* O at the Σ19 (116)[1-10] symmetric tilt grain boundary in bcc Mo, areal solute density 1/0.61 nm⁻²: GGA-PBEsol (remark: only its sign in r2SCAN was checked against measurements) Rice-Wang ΔW_sep per solute, no solute migration to a better surface site after cleavage (< 0 embrittling) -1.10 eV
* Si substituting for Al at the (112)[1-10] symmetric tilt grain boundary in θ-CuAl2, one solute atom per 0.83 nm²: RPBE (remark: not checked against measurements; the fracture surfaces are metastable) ΔW_sep per solute atom (Rice-Wang), solute at the most stable site of either fracture surface, negative for embrittlement -0.67 eV
* fcc Cu symmetric tilt Σ5 (310)/[001] GB with Si solute, areal solute density 1/0.81 nm⁻²: GGA-PBEsol (remark: only its sign in r2SCAN was checked against measurements) ΔW_sep per solute atom (Rice-Wang), solute at the most stable site of either fracture surface, negative for embrittlement -0.05 eV
* Cu at the (11-23)[1-100] symmetric tilt grain boundary in hcp Ru, one solute atom per 0.83 nm²: GGA-PBEsol (remark: only its sign in r2SCAN was checked against measurements) Rice-Wang ΔW_sep per solute, no solute migration to a better surface site after cleavage (< 0 embrittling) -0.91 eV
* C segregated at the Σ3 (111)[1-10] symmetric tilt grain boundary in fcc Ir, areal solute density 1/0.77 nm⁻²: RPBE (remark: only its sign in r2SCAN was checked against measurements) Rice-Wang ΔW_sep per solute, no solute migration to a better surface site after cleavage (< 0 embrittling) -0.60 eV